Simulation summary

Crystal  Space group  System  Theory  Result  experimental value
Mn$_3$Fe$_2$Co$_2$  R3m  -  r²SCAN  lattice constant a 2.425 Å; lattice constant c 41.78 Å; density 9.235 g/cm³; mean distance to the nearest neighbour 2.399 Å; shortest distance from Fe to its first shell of neighbours 2.378 Å; longest distance from Fe to its first shell of neighbours 2.480 Å  -
LaHgSbS  R-3m  -2.4% biaxial strain in the (0001) plane  r²SCAN  lattice constant a 4.638 Å; lattice constant c 36.43 Å; density 7.243 g/cm³; mean distance to the nearest neighbour 2.805 Å; shortest distance from S to its first shell of neighbours 2.798 Å; longest distance from S to its first shell of neighbours 2.934 Å  -
CuAl$_2$O$_4$ spinel  -  -  r²SCAN  lattice constant a 8.071 Å; density 4.585 g/cm³; mean distance to the nearest neighbour 1.914 Å; shortest distance from O to its first shell of neighbours 1.908 Å; longest distance from O to its first shell of neighbours 1.951 Å  a = 8.09 Å (H1_1 (spinel type), diffraction), density 4532 kg/m³ (293 K)
CeFeSi  P4/nmm  biaxially strained by +1.5% in the (001) plane  GGA-PBEsol  lattice constant a 4.052 Å; lattice constant c 6.503 Å; density 6.968 g/cm³; mean distance to the nearest neighbour 2.516 Å; shortest distance from Fe to its first shell of neighbours 2.341 Å; longest distance from Fe to its first shell of neighbours 2.341 Å  unstrained CeFeSi (tetragonal, P4/nmm): a = 4.062, c = 6.752 Å (X-ray diffraction)
MgCdSe$_2$  Amm2  biaxially strained by -0.5% in the (100) plane  HSE  lattice constant a 4.447 Å; lattice constant b 8.875 Å; lattice constant c 11.74 Å; density 4.224 g/cm³; mean distance to the nearest neighbour 2.593 Å; shortest distance from Cd to its first shell of neighbours 2.637 Å  -
Ti$_7$Mn$_2$  C2/m  -  r²SCAN  lattice constant a 10.07 Å; lattice constant b 3.040 Å; lattice constant c 9.599 Å; density 5.315 g/cm³; mean distance to the nearest neighbour 2.526 Å; β of the conventional cell 109.0 °  -
Al$_8$PAs$_3$Sb$_4$  C2  -0.75% [010] uniaxial strain  r²SCAN  lattice constant a 8.375 Å; lattice constant b 11.66 Å; lattice constant c 8.379 Å; density 3.892 g/cm³; mean distance to the nearest neighbour 2.493 Å; shortest distance from Sb to its first shell of neighbours 2.647 Å  -
Ta$_3$NbRu$_4$  I4/mmm  -0.8% [110] uniaxial strain  r²SCAN  lattice constant a 4.296 Å; lattice constant c 13.70 Å; density 13.66 g/cm³; mean distance to the nearest neighbour 2.711 Å; shortest distance from Ta to its first shell of neighbours 2.674 Å; longest distance from Ta to its first shell of neighbours 3.421 Å  -